Simulation summary

Y3Zn2Al3 (space group Cmcm), (1 1 0) facet, 8.1 Å thick film
functional: vdW-DF-cx
mean density of states in a window of roughly ±0.2 eV centred on E_F: 0.798 states/eV per atom

TiSn2TaS8 (space group P2/m)
functional: r2SCAN+D3(BJ)-ATM
mean density of states in a window of roughly ±0.4 eV centred on E_F: 0.227 states/eV per atom

β-Nb2C (space group P-31m), La substituting for Nb, 16.7% La
functional: hybrid DFT (HSE06)
mean density of states in a window of roughly ±0.4 eV centred on E_F: 0.434 states/eV per atom

Co3GaAl2 (space group P4/mmm), Pb substituting for Ga, 1 in 4
functional: DFT (r2SCAN)
unit-cell parameter a: 2.863 Å
c lattice constant: 8.689 Å
average of the 8 shortest interatomic distances from the doping site: 2.577 Å
volumetric strain based on volume per atom: 4.777 %

Y3Rh8Ga (space group Cm), neutral vacancy on the Y sublattice (next to 3 Ga, 12 Rh and 1 Y), supercell size: 36 atoms, reference: pure elements
functional: PET-OMAD-S (machine-learned potential)
E_f: 3.5 eV

Ba3Ca (space group P-6m2)
functional: DFT (PBEsol)
mean density of states in a window of roughly ±0.2 eV centred on E_F: 1.484 states/eV per atom
Fermi velocity averaged over the Fermi surface: 1.967 10⁵ m/s

BaSrPtSi (space group R3m), (11-20) facet, 10.7 Å thick film
functional: r2SCAN+SOC
electron work function: 2.6 eV

Al3B5N5P3 (space group P1), neutral vacancy on the P sublattice (next to 4 B), supercell size: 32 atoms
functional: optB86b-vdW
total magnetization of the cell: 1.001 Bohr magnetons
highest spin moment of any atom: 0.233 Bohr magnetons

BaTi4S8 (space group R-3m), Se on the S site (site 1 of 2), 12.5% Se doping
functional: DFT (r2SCAN)
unit-cell parameter a: 6.920 Å
c lattice constant: 22.76 Å
average of the 3 shortest interatomic distances from the doping site: 2.574 Å
volumetric strain based on volume per atom: 0.597 %

WTiO4 (space group I4_1md), (1 1 0) facet, 11.9 Å thick film
functional: HSE12
calculated bandgap energy: 0.0 eV

Mn3SnC (space group Pm-3m), P on the C site, 1 of 8 replaced
functional: DFT (PBEsol)
mean density of states in a window of roughly ±0.4 eV centred on E_F: 0.827 states/eV per atom
spin polarization near the Fermi level: -25.89 %
highest spin moment of any atom: 1.058 Bohr magnetons

Cu2B2S3Se (space group C2), Te on the S site (site 2 of 2), 1 of 12 replaced
functional: r2SCAN+rVV10
energy of substitution: 1.9 eV